1. solid Zr(C5H4tBu)2Cl2, molecular crystal, space group P21, 2 formula units per primitive cell, hypothetical packing copied from the Ti analogue: r²SCAN-D4//rev-vdW-DF2 (remark: the same calculation in rev-vdW-DF2 missed its lab check on differences between like compounds) static sublimation energy (no vibrations) 120.8 kJ/mol, sublimation enthalpy at 298 K (estimated as the static energy minus 2RT) 115.9 kJ/mol, D4 dispersion part of the static sublimation energy 73.9 kJ/mol
2. sublimation Ga2(tBu)2(NEtMe)2Cl2(s) → Ga2(tBu)2(NEtMe)2Cl2(g), molecular crystal, sp. gr. P-421c, Z(primitive) = 4, assumed isotypic with the Al analogue: r²SCAN-D4//rev-vdW-DF2 (remark: the same calculation in rev-vdW-DF2 missed its lab check on differences between like compounds) static sublimation energy (no vibrations) 113.3 kJ/mol, sublimation enthalpy at 298 K (estimated as the static energy minus 2RT) 108.4 kJ/mol, D4 dispersion part of the static sublimation energy 71.2 kJ/mol
3. solid In(C6H13O)3(C7H10N2) (C6H13O has SMILES CCC(C)([O-])CC, C7H10N2 has SMILES CN(C)c1ccncc1), molecular crystal, space group P21/c, Z = 4 in the primitive cell: r²SCAN+rVV10//rev-vdW-DF2 (remark: the same calculation in rev-vdW-DF2 missed its lab check on differences between like compounds) static sublimation energy (no vibrations) 208.5 kJ/mol, sublimation enthalpy at 298 K (estimated as the static energy minus 2RT) 203.5 kJ/mol
4. solid C9H21O3Sb (SMILES CC(C)[O][Sb]([O]C(C)C)[O]C(C)C), molecular crystal, orthorhombic, Pbca, Z = 8: PBE0-D4//rev-vdW-DF2 (remark: the same calculation in rev-vdW-DF2 missed its lab check on differences between like compounds) static sublimation energy (no vibrations) 95.9 kJ/mol, sublimation enthalpy at 298 K (estimated as the static energy minus 2RT) 90.9 kJ/mol, D4 dispersion part of the static sublimation energy 90.2 kJ/mol
5. solid Ga(CH6N2)(Me)3 (CH6N2 has SMILES CNN), molecular crystal, space group P21/c, 4 formula units per primitive cell: r²SCAN+rVV10//rev-vdW-DF2 (remark: the same calculation in rev-vdW-DF2 missed its lab check on differences between like compounds) static sublimation energy (no vibrations) 94.9 kJ/mol, sublimation enthalpy at 298 K 89.9 kJ/mol
6. solid Si5H8Cl4 (SMILES Cl[SiH2][Si]([SiH2]Cl)([SiH2]Cl)[SiH2]Cl), 1 formula unit per primitive cell of the I-4 molecular crystal: r²SCAN+rVV10//rev-vdW-DF2 (remark: the same calculation in rev-vdW-DF2 missed its lab check on differences between like compounds) static sublimation energy (no vibrations) 115.6 kJ/mol, sublimation enthalpy at 298 K 109.3 kJ/mol
7. solid Ru(C5F5)(C5H5) (C5F5 has SMILES Fc1c(F)c(F)[c-](F)c1F), molecular crystal, space group P21/m, 2 formula units per primitive cell, hypothetical packing copied from the Fe analogue: r²SCAN+rVV10//rev-vdW-DF2 (remark: the same calculation in rev-vdW-DF2 missed its lab check on differences between like compounds) static sublimation energy (no vibrations) 95.9 kJ/mol, sublimation enthalpy at 298 K 90.3 kJ/mol
8. Al(acac)3(s), molecular crystal, space group P21/c, Z = 4 in the primitive cell: r²SCAN-D4//rev-vdW-DF2 (remark: the same calculation in rev-vdW-DF2 missed its lab check on differences between like compounds) static sublimation energy (no vibrations) 131.7 kJ/mol, sublimation enthalpy at 298 K 126.6 kJ/mol, D4 dispersion part of the static sublimation energy 79.8 kJ/mol
9. solid Al(iPr-guan)2Cl, molecular crystal, space group P21/c, Z = 4 in the primitive cell: r²SCAN-D4//rev-vdW-DF2 (remark: the same calculation in rev-vdW-DF2 missed its lab check on differences between like compounds) static sublimation energy (no vibrations) 129.2 kJ/mol, sublimation enthalpy at 298 K (estimated as the static energy minus 2RT) 124.2 kJ/mol, D4 dispersion part of the static sublimation energy 84.0 kJ/mol
10. volatilization of 2 formula units of crystalline ZnCl2 as one Zn2Cl4 molecule, layered form in space group P42/nmc, primitive cell containing 2 formula units: r²SCAN+rVV10//rev-vdW-DF2 (remark: the same calculation in rev-vdW-DF2 missed its lab check on differences between like compounds) static sublimation energy (no vibrations) 219.4 kJ/mol, sublimation enthalpy at 298 K 214.5 kJ/mol
11. solid Al(C17H32N3)(Me)2 (C17H32N3 has SMILES CCN(CC)C(=NC1CCCCC1)[N-]C1CCCCC1), molecular crystal, space group C2/c, 2 formula units per primitive cell: rev-vdW-DF2 (remark: this method missed its lab check on differences between like compounds; this functional's sublimation energies depend on the pseudopotentials) static sublimation energy (no vibrations) 142.3 kJ/mol, sublimation enthalpy at 298 K 138.9 kJ/mol, energy to separate the crystal into unrelaxed molecules 146.8 kJ/mol, energy change of a free molecule on relaxing from its shape in the crystal -4.5 kJ/mol
12. sublimation 1/2 In2(OtBu)6(s) → InC12H27O3(g), molecular crystal, space group P-1, 1 formula unit per primitive cell, an ordered model of a disordered crystal: rev-vdW-DF2 (remark: this method missed its lab check on differences between like compounds; this functional's sublimation energies depend on the pseudopotentials) static sublimation energy (no vibrations) 174.6 kJ/mol, sublimation enthalpy at 298 K 169.7 kJ/mol
13. solid Pd(C9H5F5NO)2 (C9H5F5NO has SMILES [O-]C(=Cc1ccccn1)C(F)(F)C(F)(F)F), molecular crystal, space group P21/c, 2 formula units per primitive cell: r²SCAN+rVV10//rev-vdW-DF2 (remark: the same calculation in rev-vdW-DF2 missed its lab check on differences between like compounds) static sublimation energy (no vibrations) 178.2 kJ/mol, sublimation enthalpy at 298 K (estimated as the static energy minus 2RT) 173.3 kJ/mol
14. solid Co(C10H20N3S2)3 (C10H20N3S2 has SMILES CCN(CC)C(=S)N=C([S-])N(CC)CC), molecular crystal, space group P21/c, Z = 4 in the primitive cell: r²SCAN-D4//rev-vdW-DF2 (remark: the same calculation in rev-vdW-DF2 missed its lab check on differences between like compounds) static sublimation energy (no vibrations) 232.7 kJ/mol, sublimation enthalpy at 298 K (estimated as the static energy minus 2RT) 227.7 kJ/mol, D4 dispersion part of the static sublimation energy 153.4 kJ/mol
15. solid Ti(C7H7)(C5H5) (C7H7 has SMILES C1=CC=C[CH-]C=C1), molecular crystal, space group Pnma, 4 formula units per primitive cell, hypothetical packing copied from the Zr analogue: rev-vdW-DF2 (remark: this method missed its lab check on differences between like compounds; this functional's sublimation energies depend on the pseudopotentials) static sublimation energy (no vibrations) 103.1 kJ/mol, sublimation enthalpy at 298 K 97.0 kJ/mol, energy to separate the crystal into unrelaxed molecules 104.1 kJ/mol, energy change of a free molecule on relaxing from its shape in the crystal -1.0 kJ/mol
16. solid Ga2(tmeda)(Me)6, molecular crystal, space group P21/c, 2 formula units per primitive cell: r²SCAN-D4//rev-vdW-DF2 (remark: the same calculation in rev-vdW-DF2 missed its lab check on differences between like compounds) static sublimation energy (no vibrations) 116.5 kJ/mol, sublimation enthalpy at 298 K 110.1 kJ/mol, D4 dispersion part of the static sublimation energy 68.7 kJ/mol
17. sublimation 1/2 Cd2(S2CNEt2)4(s) → CdC10H20N2S4(g), molecular crystal, space group P21/c, Z = 2 in the primitive cell: r²SCAN-D4//rev-vdW-DF2 (remark: the same calculation in rev-vdW-DF2 missed its lab check on differences between like compounds) static sublimation energy (no vibrations) 157.3 kJ/mol, sublimation enthalpy at 298 K 153.7 kJ/mol
18. solid Zn(tmeda)Cl2, molecular crystal, space group P21/c, Z = 4 in the primitive cell: rev-vdW-DF2 (remark: this method missed its lab check on differences between like compounds; this functional's sublimation energies depend on the pseudopotentials) static sublimation energy (no vibrations) 127.2 kJ/mol, sublimation enthalpy at 298 K 121.3 kJ/mol, energy to separate the crystal into unrelaxed molecules 138.8 kJ/mol, energy change of a free molecule on relaxing from its shape in the crystal -11.7 kJ/mol
19. sublimation Mg2(iPr-amd)4(s) → Mg2(iPr-amd)4(g), molecular crystal, space group C2/c, Z = 2 in the primitive cell: rev-vdW-DF2 (remark: this method missed its lab check on differences between like compounds; this functional's sublimation energies depend on the pseudopotentials) static sublimation energy (no vibrations) 174.2 kJ/mol, sublimation enthalpy at 298 K (estimated as the static energy minus 2RT) 169.3 kJ/mol, energy to separate the crystal into unrelaxed molecules 177.5 kJ/mol, energy change of a free molecule on relaxing from its shape in the crystal -3.2 kJ/mol
20. the sublimation 2 SnCl2(s) → Sn2Cl4(g), chain structure, space group Pnma, 4 formula units per primitive cell: r²SCAN+rVV10//rev-vdW-DF2 (remark: the same calculation in rev-vdW-DF2 missed its lab check on differences between like compounds) static sublimation energy (no vibrations) 155.1 kJ/mol, sublimation enthalpy at 298 K 150.7 kJ/mol
21. sublimation Hf2(hmds)2(NMe2)4Cl2(s) → Hf2(hmds)2(NMe2)4Cl2(g), molecular crystal, space group C2/c, Z = 2 in the primitive cell: PBE0-D4//rev-vdW-DF2 (remark: the same calculation in rev-vdW-DF2 missed its lab check on differences between like compounds) static sublimation energy (no vibrations) 140.6 kJ/mol, sublimation enthalpy at 298 K (estimated as the static energy minus 2RT) 135.7 kJ/mol, D4 dispersion part of the static sublimation energy 172.0 kJ/mol
22. solid Ta(C5Me5)(C7H7) (C7H7 has SMILES C1=CC=C[CH-]C=C1), molecular crystal, space group Pnma, 4 formula units per primitive cell, an ordered model of a disordered crystal: r²SCAN+rVV10//rev-vdW-DF2 (remark: the same calculation in rev-vdW-DF2 missed its lab check on differences between like compounds) static sublimation energy (no vibrations) 120.4 kJ/mol, sublimation enthalpy at 298 K (estimated as the static energy minus 2RT) 115.4 kJ/mol
23. sublimation 1/2 In2(NMe2)4(Me)2(s) → InC5H15N2(g), hypothetical P21/c molecular crystal with the packing of its Ga counterpart, primitive cell with Z = 4, disorder represented by an ordered model: r²SCAN-D4//rev-vdW-DF2 (remark: the same calculation in rev-vdW-DF2 missed its lab check on differences between like compounds; the real compound may be bridged, and far less volatile) static sublimation energy (no vibrations) 153.7 kJ/mol, sublimation enthalpy at 298 K (estimated as the static energy minus 2RT) 148.7 kJ/mol
24. solid Ga(py)Cl3, molecular crystal, space group P21/c, 4 formula units per primitive cell: r²SCAN-D4//rev-vdW-DF2 (remark: the same calculation in rev-vdW-DF2 missed its lab check on differences between like compounds) static sublimation energy (no vibrations) 112.2 kJ/mol, sublimation enthalpy at 298 K (estimated as the static energy minus 2RT) 107.3 kJ/mol, D4 dispersion part of the static sublimation energy 48.0 kJ/mol